Calculated properties

Crystal & Space group & Method & CIELAB lightness & CIE 1976 a* coordinate & b* coordinate in CIELAB colour space & Colour coordinate C* (CIELAB) \\
\hline
LaNi2RuB & P4/mmm & r2SCAN & 79 & 0.00 & 1 & 1 \\
Sc$_2$Ni$_3$B$_6$ (scandium nickel boride) & Cmmm & r2SCAN & 78 & 1 & 4 & 4 \\